Simulation summary

compound & symmetry & functional & mean Bader basin volume (K) [Å³] & mean Bader basin volume (Pb) [Å³] & mean Bader basin volume (Fe) [Å³] & mean Bader basin volume (O) [Å³] & mean Bader basin volume (F) [Å³] \\
\hline
FePbKOF$_6$ & C2/m & r2SCAN+U & 17.6 & 23.1 & 7.4 & 13.8 & 15.1 \\